Computed values

1. Ra₂ZrS₄ in No. 139: r2SCAN meta-GGA formation energy -2.19 eV per atom
2. Ta11In4 in P2/m: r2SCAN meta-GGA formation energy 0.04 eV per atom
3. CdZnPb2As4 in I-4: r²SCAN+rVV10 formation energy -0.06 eV per atom
4. CuV₅O₁₂ in No. 12: r2SCAN meta-GGA formation energy -2.34 eV per atom
5. LaNi₄Cu in No. 65: DFT (PBEsol) formation energy -0.25 eV per atom [observed: LaNi4Cu (P6/mmm): formation enthalpy = -0.2472 eV/atom (298 K)]
6. Ba₂Pd₃ in No. 63: r2SCAN meta-GGA formation energy -0.55 eV per atom
7. Sc₄SnO in No. 15: r2SCAN meta-GGA formation energy -1.30 eV per atom
8. NiZn₂ in No. 123: r2SCAN meta-GGA formation energy -0.18 eV per atom